Simulation summary

[r2SCAN+rVV10] In5CsTe8 [P2]: magnetic moment per atom = 0.00 μB/atom
[Boltzmann equation in r2SCAN+U] TiNiSi2O7 [P1], temperature: 300: mean relative phonon linewidth at room temperature (BTE, r2SCAN+U) = 1.90 %, off-diagonal share of the phonon thermal conductivity at room temperature in an r2SCAN+U BTE calculation = 7.00 %
[r2SCAN] CdHg2 [Pnnm], (001) surface plane: specific surface energy = 0.39 J m⁻²
[r2SCAN] YBiTeO6 [P212121]: shear modulus μ = 40 GPa, Young's modulus = 104 GPa
[r2SCAN+rVV10] rhombohedral CsGeCl3 [R3m]: bulk modulus K = 15 GPa
[r2SCAN+U, from the elastic constants] delafossite AlCuO2 [R-3m]: polycrystalline longitudinal sound velocity = 7.60 km s⁻¹, polycrystalline shear wave velocity vs = 4.03 km s⁻¹, θD from the elastic constants Cij = 599 K
[r2SCAN] Li2CN2 [I4/mmm]: bulk modulus K = 53 GPa
[r2SCAN] W3Mg2O8 [P63mc], temperature: 300: c-axis lattice thermal conductivity at room temperature from the Boltzmann transport equation with r2SCAN = 11.28 W/(m·K)
[r2SCAN+rVV10] NbTlI3Br2Cl [Cc]: heat of formation = -0.87 eV/atom
[r2SCAN+U] Cu7Na9O8 [Amm2]: heat of formation = -1.19 eV/atom
[r2SCAN+rVV10] GaZnBa4N4 [Cmmm], (131) surface plane: specific surface energy = 0.54 J m⁻²
[r2SCAN] GeS2 [P-4m2]: heat of formation = -0.36 eV/atom [measured: GeS2 (phase not stated): formation enthalpy = -125.4 kJ/mol (298 K)]
[r2SCAN, with HSE06's ε∞] RuTiYO6 [P21/m]: highest zone-centre vibrational frequency including the LO shift = 841 cm-1, static birefringence Δn(0) = 1.65
[r2SCAN] Ru4NdLa4As2P2O6 [I4/mmm]: formation energy ΔEcp relative to the most competing phases = 46 meV atom⁻¹, Fermi-level density of states = 0.26 per eV per atom
[r2SCAN] TlBaVO4 [Pnma]: shear modulus μ = 18 GPa, Young's modulus = 49 GPa
[phonons alone in r2SCAN, at 300 K] Al5Ag3Ac2 [P4mm]: electron MFP at room temperature from r²SCAN = 7.2 nm
[Boltzmann equation in PET-MAD, on a structure that the potential relaxed and DFT didn't] SnBaAg2Te4 [I222], temperature: 300: MLIP-BTE average phonon linewidth normalized by frequency at room temperature = 23.38 %
[r2SCAN+rVV10] SnAu2 [P-3m1], (02-21) surface plane: electron work function = 4.58 eV
[Boltzmann equation in r2SCAN+rVV10] HfSeS2 [P21/m], temperature: 300: directionally averaged lattice thermal conductivity κL at room temperature from the r2SCAN phonon BTE = 10.39 W/(m·K), lattice thermal conductivity along the least conductive direction at room temperature (dispersion-corrected r2SCAN) = 1.47 W/(m·K), max-to-min anisotropy ratio of the phonon thermal conductivity at room temperature from r²SCAN BTE calculations = 14.31, average frequency-normalised phonon broadening at room temperature from r2SCAN including dispersion interactions = 1.0 %, off-diagonal fraction κOD/κL at room temperature (BTE, r2SCAN) = 1.00 %
[r2SCAN] MgBeSiO4 [Pnma], (001) surface: specific surface energy = 0.91 J m⁻²
[HSE06] Lu3Sc2Al3O12 [Ia-3d]: computed minimum vertical gap between the valence and conduction bands = 6.37 eV, computed fundamental gap including spin–orbit effects = 6.35 eV
[HSE06] WAlO4 [C2/m], temperature: 300: largest eigenvalue of the κl tensor at room temperature (HSE06 + BTE) = 44.95 W/(m·K), Tr(κL)/3 of the isotope-pure crystal at room temperature from the phonon Boltzmann equation with HSE06 = 32.63 W/(m·K), fractional four-phonon scattering rate Γ4/Γ_tot of heat-carrying phonons at room temperature from the HSE06 Boltzmann transport equation (BTE) = 2.0 %, phonon mean free path at 50% cumulative lattice thermal conductivity at room temperature (BTE, HSE06) = 71.9 nm, aa component of the lattice thermal conductivity tensor at room temperature (phonon Boltzmann equation, DFT-HSE06) = 24.85 W/(m·K), lattice thermal conductivity along the b axis at room temperature from the Boltzmann transport equation with HSE06 = 44.95 W/(m·K)
[r2SCAN] CaAg2Si2 [I4/mmm]: bulk modulus K = 84 GPa
[r2SCAN+rVV10] RbPrZnS3 [Pnma]: shear modulus μ = 29 GPa, Young's modulus = 73 GPa
[r2SCAN with the gap of HSE06, with independent particles] GaN: extinction coefficient κ of the film at a wavelength of 193 nm = 0.39, 193 nm refractive index (RI) of the film = 2.83
[r2SCAN] CuB2P5 [I-42m]: heat of formation = -0.14 eV/atom
[r2SCAN] OsRuSi4 [Cmce]: magnetic moment per atom = 0.00 μB/atom
[r2SCAN] Hf2CH2 [P-3m1], (0001) surface: electron work function = 3.49 eV
[r2SCAN] Al2H3F3 [P1], (111) surface plane: specific surface energy = 0.87 J m⁻²
[PBEsol] CdAg4Ba [Cmmm], (201) surface plane: electron work function = 3.27 eV
[r2SCAN+rVV10] HfPtS4 [P2/m], (001) surface plane: ionization potential = 6.42 eV
[HSE06] Be3SiP2Se2 [P-4m2]: minimum vertical separation between the two lowest conduction bands near the CBM (HSE06, up to 5 eV) = 0.55 eV